At the HSE06-D3//r2SCAN+rVV10 level, NF3 adsorbed on bare monoclinic HfO2(001) (coverage 0.95 per nm², reacted: split into N (on O) and 3 × F (on Hf), 3 F-N bonds opened) (remark: not checked against measurements; the surface is metastable, as it has a lower form; other products may be lower) shows a reactive adsorption energy from the gas (negative if exothermic) of -8.34 eV. According to r2SCAN+rVV10, SiMe3Cl adsorbed on bare Si(111), with adatoms and rest atoms (2×2) (coverage 0.65 per nm², reacted: split into SiC3H9 (on Si) and Cl (on Si), 1 Si-Cl bond opened) (remark: this method missed its lab check; other products may be lower) has a reactive adsorption energy from the gas (negative if exothermic) of -2.02 eV.